DFT results

hexagonal tungsten carbide (WC) (space group P-6m2), N bound to the W vacancy, N in V_W (5 W, 1 C nearby), displaced host C, solution energy with vacancy formation, μ_N from N₂(g), μ_W = elemental W by r2SCAN (remark: not checked against measurements) -> dissolution energy neglecting zero-point vibrations 5.86 eV, dissolution energy including zero-point vibrational energy 5.89 eV
Pb-doped Si₃Ge (P-4m2, 1.5×10²¹ cm⁻³, 4.17% of Si sites substituted), long-range-ordered alloy, q = 0 dopant with periodic images, nearest neighbors 2 Si and 2 Ge, r2SCAN lattice of the undoped host, site point group mm2, no SOC by TASK on r²SCAN geometries (remark: not checked against measurements; another form is close in energy, and other methods may prefer it) -> computed occupied–unoccupied gap of the doped cell on the sampled k-grid 0.643 eV